Task: estimate the r²SCAN result for InSbSe2 (C2/m).
Answer: volume per atom 31 Å3/atom

Task: estimate the GGA-PBEsol result for CaGd3Se4 (Cmmm) (remark: not the ground state).
Answer: volume per atom 24 Å3/atom

Q: What does GGA-PBEsol give for B3C5U4 (Pmm2) ([100] axis strained uniaxially by +1.2%)?
A: The volume per atom is 11 Å3/atom.

Q: What does PET-OMat-S (machine-learned potential) give for CuHfRu2 (P4/mmm) (4 GPa)?
A: The volume per atom is 15 Å3/atom.

Task: estimate the optPBE-vdW result for Mo3Pt2W3 (P-4m2).
Answer: volume per atom 16 Å3/atom

Task: estimate the r²SCAN result for InSb3Se2Te4 (Imm2).
Answer: volume per atom 30 Å3/atom

Q: What does r²SCAN+SOC give for Hf3Si2 (P4/mbm)?
A: The volume per atom is 18 Å3/atom.

Task: estimate the GGA-PBEsol result for Hf4MnCu (P4/mmm) (-0.5% uniaxial strain along [100]).
Answer: volume per atom 18 Å3/atom

Task: estimate the r²SCAN result for Hg3S4Te2Zn3 (P3m1).
Answer: volume per atom 26 Å3/atom

Task: estimate the TM result for As3Ga2In3Sb2 (Imm2) ([010] axis strained uniaxially by +3%).
Answer: volume per atom 28 Å3/atom

Task: estimate the r²SCAN result for MgHg2Zn3Te6 (P3m1) (-3.6% biaxial strain in the (10-10) plane).
Answer: volume per atom 30 Å3/atom

Task: estimate the MACE-MPA-0 (machine-learned potential) result for Cl2Cu5PS4 (Amm2).
Answer: volume per atom 17 Å3/atom

Q: What does r²SCAN give for Mg3Nb2O8 (C2/m) ([100] axis strained uniaxially by -1%)?
A: The volume per atom is 12 Å3/atom.

Q: What does HSE give for MoSi2V2 (P4/mbm)?
A: The volume per atom is 13 Å3/atom.

Task: estimate the optPBE-vdW result for Se4SnZr (Imm2).
Answer: volume per atom 28 Å3/atom

Task: estimate the BEEF-vdW result for Co2Hf3Ir2Si5 (Pmm2).
Answer: volume per atom 16 Å3/atom